DFT results

With r2SCAN + Landauer transport, we obtain for the O-decorated hcp Ru (8 -9 1 5)/(4 -3 -1 -15) 86° asymmetric GB (most stable arrangement found, 7.72 solute atoms per nm²) (remark: this method missed its lab check on pure metals' clean boundaries; the solute changed the boundary's structure; a lower structure may exist) a change in specific resistance relative to the clean grain boundary of 0.179 fΩ m², a resistance–area product (RA) of 0.993 fΩ m², a mean electron reflectance with the (8 -9 1 5) grain as the incident side of 59.3 %, a mean electron reflectance with the (4 -3 -1 -15) grain as the incident side of 64.6 % and an areal Landauer conductance of 0.6241 ×10¹⁵ S/m².

With LAK + Landauer transport, we obtain for S at the Σ5 (310)[001] symmetric tilt grain boundary in fcc Cu (substituting for Cu, 1.24 solute atoms per nm²) (remark: the same calculation in r2SCAN missed its lab check on pure metals' clean boundaries; may not be converged) a change in specific resistance relative to the clean grain boundary of 0.15 fΩ m², a resistance–area product (RA) of 0.308 fΩ m², an average reflection probability R of 26.0 % and an areal Landauer conductance of 0.8451 ×10¹⁵ S/m².

Calculations on W substituting for Ni at the Σ3 (112)[1-10] symmetric tilt grain boundary in CsCl-type NiAl (4.98 solute atoms per nm²) with r2SCAN + Landauer transport (remark: this method missed its lab check on pure metals' clean boundaries; may not be converged) yield a change in specific resistance relative to the clean grain boundary of 0.862 fΩ m², a resistance–area product (RA) of 1.15 fΩ m², an average reflection probability R of 54.7 % and an areal Landauer conductance of 0.4742 ×10¹⁵ S/m².

With r2SCAN + Landauer transport, we obtain for the bcc Mo Σ3(110) twist GB with H solute (solute in interstitial positions, 4.75 per nm² of boundary area) (remark: this method missed its lab check on pure metals' clean boundaries; may not be converged) a change in specific resistance relative to the clean grain boundary of 0.101 fΩ m², a resistance–area product (RA) of 0.860 fΩ m², an average reflection probability R of 49.9 % and an areal Landauer conductance of 0.5798 ×10¹⁵ S/m².